Calculated properties

compound	space group	case	functional	remark	result
additional Ag atom in organosilicate glass (SiCOH) with a 25% fraction of CH2 bridging groups	-	Fermi level at mid-gap	PBEsol on r2SCAN geometries	not checked against measurements; the glass is a bond-switching model	most stable charge state 1 e
amorphous Ga-Zn oxide (Ga:Zn = 1:2)	-	Zn atom (bonded to 5 O; 3.04 Å from the defect) at interstitial H (charge -1; as a hydroxyl; nearest metals Zn at 2.5 Å, Ga at 2.5 Å, Zn at 2.6 Å, Zn at 2.7 Å and Zn at 3.0 Å)	r²SCAN	such values missed their lab check; a learned potential made the glass; metals trap two of the electrons, and in HSE06 such forms are almost never as stable as charge +1; includes a lasting rearrangement of the glass	quadrupole coupling C_Q of ⁶⁷Zn 21.2 MHz; field-gradient asymmetry η 0.12
amorphous In-Ga-Zn oxide (In:Ga:Zn = 3:2:1)	-	O atom (neighbours Ga at 1.85 Å (which has 5 O), Ga at 2.04 Å (5 O), Zn at 2.05 Å (5 O), In at 2.15 Å (6 O)), defect-free, quenched sample 4, 1 eV broadening, energy scale calibrated to ZnO's measured peak	r2SCAN with a full core hole	such values missed their lab check; a learned potential made the glass	onset of the O K-edge absorption (where the cross-section reaches 0.25 Mb) 532.67 eV; centroid of the O K-edge absorption (over 528 to 548 eV) 538.82 eV; peak energy of the O K-edge absorption (1st of 3 peaks) 535.1 eV; peak energy of the O K-edge absorption (2nd of 3 peaks) 537.7 eV; peak energy of the O K-edge absorption (3rd of 3 peaks) 540.0 eV
bare Co(0001)	-	surface Co atom (bonded to 9 Co, and to Cl and Sn of the adsorbate; 0.1 Å above the adsorbate-free surface's top heavy atom) beside reacted SnCl4 (split into Sn (on Co) and 4 × Cl (on Co)), coverage 1.19 per nm²	r2SCAN on r2SCAN+rVV10 geometries	other products may be lower	Bader charge of Co (ground state) 0.07 e; Bader charge of Co (with the core hole, counting its charge) -0.03 e; local spin moment of Co (ground state) 1.81 μB; local spin moment of Co (with the core hole) 0.45 μB
wurtzite AlN	P63mc	C on N's site next to Sc on Al's site, charge +3	r²SCAN	such values missed their lab check; an unsure alignment	initial-state N 1s binding-energy shift from the perfect crystal (one atom 3.4 Å from the defect's centre, the lower in value of 2 sorts there) 1.17 eV; initial-state N 1s binding-energy shift from the perfect crystal (one atom 3.4 Å from the defect's centre, the higher in value of 2 sorts there) 1.66 eV; initial-state N 1s binding-energy shift from the perfect crystal (one atom 3.5 Å from the defect's centre) 1.09 eV; initial-state N 1s binding-energy shift from the perfect crystal (one atom 4.8 Å from the defect's centre) 2.04 eV
reaction of H2O2 with VO(OH)2–OVO(OH)2 (model compound for V2O5) in water that cleaves the V–O linkage but not the reagent's O–O bond	-	3 further explicit waters, etchant at 1 mol/L, a path on which the metal first binds the new group	LC-ωPBE-D3(BJ)/SMD//B3LYP-D4	this method missed its lab check; includes the metal's uptake of water; the metal may hold too few waters; forms with a further bridge, which can be much lower, were left out	Gibbs energy of the first transition state relative to the separated reactants (V-O forms, 25 °C) 39.7 kJ/mol; Gibbs energy of the second transition state relative to the separated reactants (H transfer, 25 °C) 41.1 kJ/mol; Gibbs energy of the second intermediate relative to the separated reactants (with the bond whole and a new group other than water on the metal, 25 °C) 18.9 kJ/mol; Gibbs energy of the third transition state relative to the separated reactants (H transfer, 25 °C) 30.1 kJ/mol
diamond-cubic Ge	Fd-3m	Ga on Ge's site next to interstitial Li, at the measured lattice, charge 0, C3v symmetry	r²SCAN	-	bond length Li-Ga (at the defect, 64-site cell, one k-point) 2.485 Å; net spin moment 0 μB
fluorinated anatase TiO2(001) slab, terminal F density 4.7 nm⁻²	-	etch step HF(g) → F (on 1 Ti) + H (on 1 O), with the surface's Ti-F formed (HF splitting its H-F bond, starting over Ti and O), 1.28 nm² cell	RPBE//r2SCAN+rVV10	not checked against measurements	adsorption energy before reaction (negative if bound) 0.09 eV; reaction energy (from the separated reactants to the product) -0.07 eV
beta-Ga2O3	C2/m	Be on Ga's site next to a vacancy of O, on the Ga site with 4 O neighbours at a mean 1.84 Å and the O site with 3 Ga neighbours at a mean 1.91 Å, net spin 1 μB at charge 0 and 0 μB at charge -1, in a metastable form at charge -1	HISS	one charge is never the lowest (negative U); such values missed their lab check	vertical photoionization energy (electron release from charge -1) 3.10 eV
hydrogen interstitial (H_i) in amorphous In-Hf oxide with In:Hf = 5:1	-	155-atom sample no. 4	HISS + transition-state theory with r2SCAN prefactors	a learned potential made the glass; the activation energy is too high, to judge by measurements on In-Ga-Zn oxides	activation energy of the defect's diffusivity (charge +1, 100 to 400 °C) 1.46 eV; log10 of the diffusivity's Arrhenius prefactor in cm²/s (charge +1, 100 to 400 °C) -0.8
tungsten (110) after deposition of 14.2 F per nm² onto the bare surface	-	one impact of a neutral 25 eV Ar atom, incident along the normal, on a line that passes 1.68 Å from F 1.6 Å above the top and 1.37 Å from F 1.3 Å above the top, slab at 0 K, at the moment of the greatest force on the projectile	PBEsol on r2SCAN geometries	not checked against measurements; one trajectory, not a mean	potential energy (relative to the slab at rest and the projectile far away) 13.82 eV
the reaction WOCl4* → WCl4* + O* on Si-terminated tetragonal WSi2(112) precovered with 7.2 H per nm²	-	1.24 nm² cell	r2SCAN+rVV10//rev-vdW-DF2	the same calculation in rev-vdW-DF2 missed its lab check on clean surfaces' barriers; the layer rearranges into a higher form than its reference, and a lower one may exist; any barrier to entering the layer is left out; DFT didn't follow the whole path	energy of the transition state relative to the gas-phase reactant -0.58 eV
pristine Ti(0001)	-	ordered monolayer of the thiol C12H26S (R-SH → RS* + ½ H2, R = dodecyl), 3.85 molecules per nm², 2 per cell	rev-vdW-DF2	this kind of calculation missed its lab check; r2SCAN+rVV10's magnetism here may be an artefact; without spin, though the layer may be magnetic	monolayer thickness (from the uncoated surface's top atom to the molecules', not counting H) 11.9 Å
elemental silicon	Fd-3m	(111) cleavage through a layer of substitutional P on Si sites, 3.9 P per nm² or 1 per 2 primitive cells of the plane, neutral cell, cut between atomic planes 2.36 Å apart, with P on the relaxed surface after cleaving	r²SCAN	-	Bader charge of P -1.17 e; shortest P-Si distance 2.318 Å; height of P above the outermost host atom 0.21 Å; magnetic moment of P 0.01 μB
m-hafnium dioxide	-	hydrogen–calcium defect pair (H_i–Ca_Hf), charge 0, spin 1/2, about C1 symmetry, nucleus: Hf with 7 O at 2.07 to 2.16 Å, 2.07 Å from the atom with the most spin	r2SCAN on HSE06 geometries	this charge is never the stable one; the isotropic part lacks core polarization	isotropic ¹⁷⁷Hf hyperfine coupling a -21.6 MHz; axial ¹⁷⁷Hf hyperfine coupling b (A∥ = a + 2b) 0.79 MHz
Ag	Fm-3m	interstitial N, most stable site, N next to 6 Ag	r²SCAN	rough, from a coarse k-mesh	relaxation volume 8.1 Å³